Relaxed structures from a DFT study of the reaction N2H4(g) + Cl* → N2H3* + HCl(g) (exchange with a surface group; the molecule's H atom bonds to the surface group's Cl atom, and the rest of the molecule stays on the surface) at a surface Ga atom on otherwise clean GaN(11-20); a neighbouring N bears H

They can include metastable forms, forms that only their symmetry keeps from distorting, and reference structures, such as a clean host or a free molecule. Many lattices were held, and may come from another functional. Learned potentials proposed many of the starting structures, and made any amorphous part.

A slab (1 Cl, 40 Ga, 17 H and 40 N atoms), relaxed in r2SCAN+rVV10 with the first 32 atoms held:
98
Lattice="11.0051 0 0 0 10.3482 0 0 0 25" pbc="T T F"
H 3.844 2.071 6
H 9.347 2.071 6
H 1.658 4.658 6
H 7.161 4.658 6
H 3.844 7.245 6
H 9.347 7.245 6
H 1.658 9.832 6
H 7.161 9.832 6
H 1.394 2.281 6.458
H 6.897 2.281 6.458
H 4.109 4.868 6.458
H 9.611 4.868 6.458
H 1.394 7.455 6.458
H 6.897 7.455 6.458
H 4.109 10.042 6.458
H 9.611 10.042 6.458
Ga 0.917 0 7.284
Ga 6.42 0 7.284
N 0.917 1.949 7.284
N 6.42 1.949 7.284
Ga 4.585 2.587 7.284
Ga 10.088 2.587 7.284
N 4.585 4.536 7.284
N 10.088 4.536 7.284
Ga 0.917 5.174 7.284
Ga 6.42 5.174 7.284
N 0.917 7.123 7.284
N 6.42 7.123 7.284
Ga 4.585 7.761 7.284
Ga 10.088 7.761 7.284
N 4.585 9.71 7.284
N 10.088 9.71 7.284
Ga 3.647 0.027 8.871
Ga 9.149 0.026 8.873
N 3.688 1.975 8.896
N 9.191 1.973 8.895
Ga 1.853 2.615 8.874
Ga 7.358 2.62 8.874
N 1.817 4.562 8.897
N 7.307 4.565 8.909
Ga 3.653 5.201 8.877
Ga 9.143 5.199 8.874
N 3.687 7.146 8.895
N 9.19 7.146 8.893
Ga 1.852 7.787 8.874
Ga 7.357 7.784 8.873
N 1.815 9.735 8.894
N 7.317 9.732 8.891
Ga 0.901 0.031 10.464
Ga 6.415 0.029 10.464
N 0.935 1.984 10.465
N 6.445 1.982 10.466
Ga 4.608 2.61 10.46
Ga 10.096 2.615 10.47
N 4.577 4.562 10.48
N 10.062 4.566 10.464
Ga 0.896 5.204 10.464
Ga 6.42 5.205 10.517
N 0.93 7.156 10.463
N 6.435 7.153 10.456
Ga 4.603 7.795 10.46
Ga 10.092 7.788 10.47
N 4.569 9.747 10.461
N 10.069 9.741 10.463
Ga 3.65 0.021 12.102
Ga 9.156 0.016 12.112
N 3.666 1.979 12.077
N 9.18 1.964 12.087
Ga 1.84 2.614 12.11
Ga 7.364 2.616 12.116
N 1.846 4.562 12.078
N 7.304 4.558 12.13
Ga 3.654 5.222 12.059
Ga 9.137 5.185 12.114
N 3.659 7.149 12.069
N 9.171 7.135 12.082
Ga 1.84 7.795 12.105
Ga 7.339 7.761 12.112
N 1.828 9.739 12.075
N 7.343 9.713 12.063
Ga 6.246 0.101 13.443
Ga 0.728 5.336 13.438
Ga 4.776 7.91 13.436
Ga 0.736 0.15 13.467
Ga 4.781 2.655 13.459
Ga 10.266 2.735 13.479
Ga 10.257 7.903 13.472
N 6.439 1.914 13.641
N 4.599 4.538 13.639
N 10.085 4.547 13.646
N 0.944 1.965 13.677
N 0.94 7.144 13.669
N 6.421 7.143 13.65
N 4.552 9.722 13.659
N 10.071 9.72 13.669
Ga 6.476 5.279 13.772
H 4.128 4.799 14.506
Cl 7.192 4.544 15.685

A slab (1 Cl, 40 Ga, 21 H and 42 N atoms), relaxed in r2SCAN+rVV10 with the first 32 atoms held:
104
Lattice="11.0051 0 0 0 10.3482 0 0 0 25" pbc="T T F"
H 3.844 2.071 6
H 9.347 2.071 6
H 1.658 4.658 6
H 7.161 4.658 6
H 3.844 7.245 6
H 9.347 7.245 6
H 1.658 9.832 6
H 7.161 9.832 6
H 1.394 2.281 6.458
H 6.897 2.281 6.458
H 4.109 4.868 6.458
H 9.611 4.868 6.458
H 1.394 7.455 6.458
H 6.897 7.455 6.458
H 4.109 10.042 6.458
H 9.611 10.042 6.458
Ga 0.917 0 7.284
Ga 6.42 0 7.284
N 0.917 1.949 7.284
N 6.42 1.949 7.284
Ga 4.585 2.587 7.284
Ga 10.088 2.587 7.284
N 4.585 4.536 7.284
N 10.088 4.536 7.284
Ga 0.917 5.174 7.284
Ga 6.42 5.174 7.284
N 0.917 7.123 7.284
N 6.42 7.123 7.284
Ga 4.585 7.761 7.284
Ga 10.088 7.761 7.284
N 4.585 9.71 7.284
N 10.088 9.71 7.284
Ga 3.649 0.024 8.873
Ga 9.147 0.026 8.873
N 3.687 1.973 8.892
N 9.19 1.973 8.893
Ga 1.855 2.615 8.872
Ga 7.357 2.62 8.875
N 1.818 4.563 8.895
N 7.307 4.565 8.91
Ga 3.655 5.207 8.873
Ga 9.141 5.2 8.873
N 9.188 7.146 8.892
N 3.691 7.151 8.899
Ga 1.857 7.786 8.874
Ga 7.352 7.784 8.878
N 1.814 9.733 8.893
N 7.317 9.733 8.89
Ga 0.9 0.031 10.459
Ga 6.415 0.028 10.464
N 0.932 1.984 10.461
N 6.446 1.982 10.466
Ga 4.608 2.61 10.455
Ga 10.094 2.615 10.467
N 4.578 4.561 10.468
N 10.058 4.567 10.466
Ga 0.891 5.203 10.457
Ga 6.42 5.209 10.516
N 0.919 7.154 10.463
N 6.44 7.154 10.464
Ga 4.605 7.793 10.484
Ga 10.082 7.791 10.468
N 4.572 9.746 10.459
N 10.067 9.743 10.465
Ga 3.656 5.233 12.041
Ga 3.661 0.011 12.104
Ga 9.15 0.016 12.114
N 3.664 1.973 12.063
N 9.181 1.965 12.087
Ga 1.847 2.616 12.099
Ga 7.36 2.615 12.119
N 1.841 4.565 12.069
N 7.307 4.559 12.136
Ga 9.133 5.193 12.114
N 9.169 7.141 12.089
N 3.661 7.156 12.07
Ga 1.849 7.789 12.081
Ga 7.312 7.766 12.139
N 1.829 9.734 12.07
N 7.341 9.717 12.065
Ga 6.223 0.101 13.431
Ga 0.738 0.161 13.442
Ga 4.778 2.652 13.445
Ga 0.734 5.327 13.431
Ga 10.267 2.742 13.468
Ga 10.265 7.905 13.461
N 6.44 1.917 13.647
N 4.587 4.527 13.606
Ga 4.674 7.863 13.598
N 0.945 1.973 13.669
N 10.083 4.557 13.656
Ga 6.439 5.293 13.745
N 0.963 7.145 13.695
N 6.39 7.154 13.657
N 4.539 9.737 13.672
N 10.081 9.72 13.672
H 4.109 4.82 14.467
H 2.519 7.372 14.878
N 3.494 7.419 15.247
Cl 7.029 4.626 15.764
H 3.577 8.251 15.835
N 3.767 6.197 15.957
H 4.77 6.155 16.15
H 3.278 6.2 16.848

A slab (1 Cl, 40 Ga, 21 H and 42 N atoms), relaxed in r2SCAN+rVV10 with the first 32 atoms held:
104
Lattice="11.0051 0 0 0 10.3482 0 0 0 25" pbc="T T F"
H 3.844 2.071 6
H 9.347 2.071 6
H 1.658 4.658 6
H 7.161 4.658 6
H 3.844 7.245 6
H 9.347 7.245 6
H 1.658 9.832 6
H 7.161 9.832 6
H 1.394 2.281 6.458
H 6.897 2.281 6.458
H 4.109 4.868 6.458
H 9.611 4.868 6.458
H 1.394 7.455 6.458
H 6.897 7.455 6.458
H 4.109 10.042 6.458
H 9.611 10.042 6.458
Ga 0.917 0 7.284
Ga 6.42 0 7.284
N 0.917 1.949 7.284
N 6.42 1.949 7.284
Ga 4.585 2.587 7.284
Ga 10.088 2.587 7.284
N 4.585 4.536 7.284
N 10.088 4.536 7.284
Ga 0.917 5.174 7.284
Ga 6.42 5.174 7.284
N 0.917 7.123 7.284
N 6.42 7.123 7.284
Ga 4.585 7.761 7.284
Ga 10.088 7.761 7.284
N 4.585 9.71 7.284
N 10.088 9.71 7.284
Ga 3.645 0.026 8.868
Ga 9.151 0.022 8.878
N 3.687 1.975 8.893
N 9.19 1.971 8.894
Ga 1.851 2.616 8.872
Ga 7.36 2.619 8.872
N 1.817 4.562 8.896
N 7.31 4.565 8.906
Ga 3.65 5.203 8.873
Ga 9.146 5.206 8.875
N 3.685 7.147 8.893
N 9.196 7.151 8.901
Ga 1.847 7.787 8.878
Ga 7.363 7.783 8.873
N 1.815 9.735 8.893
N 7.317 9.732 8.89
Ga 0.898 0.027 10.461
Ga 6.417 0.029 10.461
N 0.933 1.982 10.46
N 6.444 1.982 10.466
Ga 4.607 2.611 10.453
Ga 10.095 2.614 10.469
N 4.577 4.563 10.476
N 10.062 4.564 10.466
Ga 0.894 5.208 10.46
Ga 6.418 5.208 10.504
N 0.93 7.156 10.465
N 6.433 7.155 10.459
Ga 4.6 7.799 10.455
Ga 10.09 7.788 10.504
N 4.57 9.75 10.46
N 10.067 9.742 10.467
Ga 3.642 5.228 12.045
Ga 3.641 0.019 12.096
Ga 9.17 0.006 12.128
N 3.663 1.977 12.067
N 9.18 1.964 12.088
Ga 1.834 2.611 12.103
Ga 7.369 2.616 12.11
N 1.842 4.558 12.07
N 7.304 4.559 12.119
Ga 9.142 5.2 12.11
N 9.175 7.143 12.099
N 3.657 7.152 12.063
Ga 1.82 7.795 12.119
Ga 7.351 7.763 12.102
N 1.826 9.74 12.07
N 7.344 9.717 12.066
Ga 6.24 0.117 13.425
Ga 4.77 2.651 13.442
Ga 0.736 5.35 13.429
Ga 4.764 7.917 13.421
Ga 0.716 0.14 13.451
Ga 10.274 2.74 13.471
N 6.436 1.929 13.645
N 4.59 4.537 13.632
N 0.946 1.96 13.67
N 10.085 4.556 13.656
Ga 6.444 5.276 13.719
N 6.416 7.148 13.659
N 0.942 7.151 13.666
Ga 10.177 7.841 13.652
N 4.553 9.729 13.659
N 10.064 9.719 13.687
H 4.112 4.802 14.494
H 8.809 6.341 15.306
H 7.438 7.979 15.326
N 9.268 7.26 15.367
H 8.601 9.113 15.538
Cl 7.226 4.613 15.666
N 8.276 8.204 15.881
H 9.97 7.15 16.097

A slab (1 Cl, 40 Ga, 21 H and 42 N atoms), relaxed in r2SCAN+rVV10 with the first 32 atoms held:
104
Lattice="11.0051 0 0 0 10.3482 0 0 0 25" pbc="T T F"
H 3.844 2.071 6
H 9.347 2.071 6
H 1.658 4.658 6
H 7.161 4.658 6
H 3.844 7.245 6
H 9.347 7.245 6
H 1.658 9.832 6
H 7.161 9.832 6
H 1.394 2.281 6.458
H 6.897 2.281 6.458
H 4.109 4.868 6.458
H 9.611 4.868 6.458
H 1.394 7.455 6.458
H 6.897 7.455 6.458
H 4.109 10.042 6.458
H 9.611 10.042 6.458
Ga 0.917 0 7.284
Ga 6.42 0 7.284
N 0.917 1.949 7.284
N 6.42 1.949 7.284
Ga 4.585 2.587 7.284
Ga 10.088 2.587 7.284
N 4.585 4.536 7.284
N 10.088 4.536 7.284
Ga 0.917 5.174 7.284
Ga 6.42 5.174 7.284
N 0.917 7.123 7.284
N 6.42 7.123 7.284
Ga 4.585 7.761 7.284
Ga 10.088 7.761 7.284
N 4.585 9.71 7.284
N 10.088 9.71 7.284
Ga 3.646 0.026 8.869
Ga 9.152 0.022 8.877
N 3.686 1.974 8.893
N 9.19 1.971 8.894
Ga 1.851 2.615 8.873
Ga 7.36 2.619 8.872
N 1.816 4.562 8.897
N 7.308 4.565 8.908
Ga 3.649 5.202 8.872
Ga 9.146 5.205 8.874
N 3.685 7.146 8.894
N 9.196 7.151 8.899
Ga 1.848 7.787 8.878
Ga 7.363 7.783 8.872
N 1.815 9.735 8.893
N 7.318 9.731 8.89
Ga 0.901 0.028 10.464
Ga 6.416 0.029 10.46
N 0.934 1.982 10.462
N 6.443 1.982 10.465
Ga 4.605 2.61 10.455
Ga 10.096 2.614 10.468
N 4.572 4.562 10.477
N 10.061 4.564 10.465
Ga 0.893 5.21 10.462
Ga 6.415 5.205 10.506
N 0.935 7.157 10.467
N 6.428 7.153 10.457
Ga 4.595 7.798 10.458
Ga 10.095 7.788 10.499
N 4.57 9.749 10.461
N 10.071 9.742 10.465
Ga 3.637 5.228 12.046
Ga 3.644 0.016 12.101
Ga 9.173 0.008 12.124
N 3.662 1.975 12.07
N 9.181 1.965 12.086
Ga 1.834 2.614 12.107
Ga 7.37 2.614 12.107
N 1.836 4.561 12.075
N 7.302 4.557 12.121
Ga 9.141 5.201 12.107
N 9.177 7.143 12.084
N 3.661 7.153 12.075
Ga 1.818 7.795 12.129
Ga 7.355 7.761 12.088
N 1.827 9.74 12.076
N 7.348 9.714 12.062
Ga 6.249 0.113 13.425
Ga 4.773 2.65 13.442
Ga 0.724 5.351 13.437
Ga 4.784 7.911 13.428
Ga 0.72 0.145 13.457
Ga 10.269 2.741 13.473
N 6.439 1.926 13.642
N 4.588 4.537 13.627
Ga 10.164 7.85 13.649
N 0.944 1.966 13.674
N 10.072 4.556 13.659
Ga 6.445 5.262 13.728
N 6.444 7.145 13.669
N 0.92 7.152 13.668
N 4.563 9.722 13.659
N 10.066 9.73 13.685
H 4.113 4.798 14.493
H 8.017 7.27 14.841
N 8.99 7.329 15.208
H 9.225 6.408 15.578
Cl 7.15 4.581 15.696
H 9.225 9.208 15.785
N 9.112 8.311 16.261
H 8.236 8.33 16.778

A slab (1 Cl, 40 Ga, 21 H and 42 N atoms), relaxed in r2SCAN+rVV10 with the first 32 atoms held:
104
Lattice="11.0051 0 0 0 10.3482 0 0 0 25" pbc="T T F"
H 3.844 2.071 6
H 9.347 2.071 6
H 1.658 4.658 6
H 7.161 4.658 6
H 3.844 7.245 6
H 9.347 7.245 6
H 1.658 9.832 6
H 7.161 9.832 6
H 1.394 2.281 6.458
H 6.897 2.281 6.458
H 4.109 4.868 6.458
H 9.611 4.868 6.458
H 1.394 7.455 6.458
H 6.897 7.455 6.458
H 4.109 10.042 6.458
H 9.611 10.042 6.458
Ga 0.917 0 7.284
Ga 6.42 0 7.284
N 0.917 1.949 7.284
N 6.42 1.949 7.284
Ga 4.585 2.587 7.284
Ga 10.088 2.587 7.284
N 4.585 4.536 7.284
N 10.088 4.536 7.284
Ga 0.917 5.174 7.284
Ga 6.42 5.174 7.284
N 0.917 7.123 7.284
N 6.42 7.123 7.284
Ga 4.585 7.761 7.284
Ga 10.088 7.761 7.284
N 4.585 9.71 7.284
N 10.088 9.71 7.284
Ga 3.646 0.025 8.869
Ga 9.151 0.022 8.875
N 3.686 1.974 8.893
N 9.189 1.971 8.892
Ga 1.851 2.615 8.872
Ga 7.359 2.619 8.872
N 1.816 4.562 8.897
N 7.308 4.565 8.909
Ga 3.649 5.202 8.872
Ga 9.144 5.206 8.873
N 3.685 7.147 8.894
N 9.196 7.15 8.899
Ga 1.848 7.787 8.88
Ga 7.362 7.783 8.874
N 1.816 9.735 8.893
N 7.317 9.731 8.89
Ga 0.901 0.026 10.463
Ga 6.416 0.028 10.462
N 0.934 1.981 10.461
N 6.442 1.982 10.463
Ga 4.605 2.609 10.454
Ga 10.096 2.612 10.466
N 4.571 4.561 10.477
N 10.061 4.563 10.463
Ga 0.892 5.211 10.459
Ga 6.413 5.206 10.507
N 0.935 7.158 10.472
N 6.429 7.153 10.459
Ga 4.596 7.798 10.459
Ga 10.094 7.789 10.5
N 4.57 9.748 10.46
N 10.071 9.742 10.461
Ga 3.634 5.229 12.045
Ga 3.647 0.015 12.1
Ga 9.171 0.006 12.119
N 3.66 1.974 12.067
N 9.179 1.965 12.082
Ga 1.833 2.613 12.104
Ga 7.367 2.613 12.106
N 1.832 4.561 12.073
N 7.3 4.557 12.124
Ga 9.137 5.2 12.095
N 9.178 7.142 12.087
N 3.66 7.153 12.076
Ga 1.819 7.796 12.136
Ga 7.355 7.76 12.097
N 1.83 9.74 12.075
N 7.347 9.714 12.061
Ga 6.253 0.112 13.432
Ga 4.771 2.647 13.439
Ga 0.723 5.353 13.428
Ga 4.788 7.91 13.429
Ga 0.719 0.147 13.452
Ga 10.266 2.731 13.471
N 6.437 1.927 13.64
N 4.58 4.534 13.625
N 0.945 1.968 13.673
N 10.069 4.55 13.659
Ga 6.435 5.265 13.729
N 6.444 7.142 13.674
N 0.922 7.153 13.681
Ga 10.161 7.868 13.652
N 4.565 9.722 13.657
N 10.067 9.733 13.674
H 4.106 4.795 14.491
H 9.172 5.989 14.947
N 9.127 7.003 15.145
H 8.139 7.278 15.057
Cl 7.109 4.545 15.705
H 10.596 7.2 16.469
N 9.584 7.306 16.479
H 9.214 6.585 17.096

A slab (40 Ga, 20 H and 42 N atoms), relaxed in r2SCAN+rVV10 with the first 32 atoms held:
102
Lattice="11.0051 0 0 0 10.3482 0 0 0 25" pbc="T T F"
H 3.844 2.071 6
H 9.347 2.071 6
H 1.658 4.658 6
H 7.161 4.658 6
H 3.844 7.245 6
H 9.347 7.245 6
H 1.658 9.832 6
H 7.161 9.832 6
H 1.394 2.281 6.458
H 6.897 2.281 6.458
H 4.109 4.868 6.458
H 9.611 4.868 6.458
H 1.394 7.455 6.458
H 6.897 7.455 6.458
H 4.109 10.042 6.458
H 9.611 10.042 6.458
Ga 0.917 0 7.284
Ga 6.42 0 7.284
N 0.917 1.949 7.284
N 6.42 1.949 7.284
Ga 4.585 2.587 7.284
Ga 10.088 2.587 7.284
N 4.585 4.536 7.284
N 10.088 4.536 7.284
Ga 0.917 5.174 7.284
Ga 6.42 5.174 7.284
N 0.917 7.123 7.284
N 6.42 7.123 7.284
Ga 4.585 7.761 7.284
Ga 10.088 7.761 7.284
N 4.585 9.71 7.284
N 10.088 9.71 7.284
Ga 3.644 0.019 8.875
Ga 9.148 0.027 8.877
N 3.688 1.968 8.89
N 9.195 1.975 8.9
Ga 1.853 2.622 8.874
Ga 7.364 2.611 8.875
N 1.814 4.567 8.904
N 7.327 4.557 8.893
Ga 3.648 5.205 8.864
Ga 9.16 5.204 8.884
N 3.688 7.149 8.895
N 9.18 7.15 8.89
Ga 1.851 7.785 8.867
Ga 7.35 7.787 8.879
N 1.81 9.734 8.892
N 7.314 9.735 8.896
Ga 4.613 2.596 10.449
N 4.606 4.548 10.443
N 0.902 7.154 10.433
Ga 0.893 0.045 10.455
Ga 6.406 0.023 10.471
N 0.933 1.994 10.463
N 6.456 1.978 10.479
Ga 10.099 2.63 10.476
N 10.068 4.578 10.482
Ga 0.904 5.202 10.502
Ga 6.444 5.201 10.471
N 6.432 7.147 10.473
Ga 4.594 7.787 10.484
Ga 10.071 7.796 10.467
N 4.568 9.738 10.466
N 10.054 9.753 10.477
Ga 3.641 5.201 11.992
N 3.64 7.13 12.045
Ga 1.815 7.797 12.038
Ga 9.138 0.051 12.128
N 3.666 1.943 12.053
N 9.202 2.002 12.114
Ga 1.85 2.628 12.105
Ga 7.375 2.592 12.135
N 7.376 4.546 12.11
N 1.847 4.572 12.09
N 9.125 7.153 12.081
Ga 7.293 7.782 12.14
N 1.818 9.744 12.051
N 7.321 9.725 12.086
Ga 3.648 10.326 12.119
Ga 9.241 5.211 12.174
Ga 0.725 0.149 13.441
Ga 4.775 2.615 13.416
Ga 10.219 7.956 13.42
Ga 6.191 0.058 13.471
Ga 10.328 2.791 13.491
Ga 6.318 5.348 13.453
N 4.633 4.484 13.589
N 0.884 7.251 13.597
N 6.438 1.89 13.678
N 0.976 1.956 13.678
N 10.229 4.61 13.704
Ga 0.997 5.369 13.717
N 6.34 7.147 13.692
Ga 4.538 7.768 13.663
N 4.51 9.659 13.702
N 10.037 9.767 13.691
H 3.93 4.802 14.347
H 2.219 7.458 14.724
N 2.616 5.509 15
N 3.082 6.925 15.03
H 2.358 5.279 15.958
H 3.313 7.173 15.989
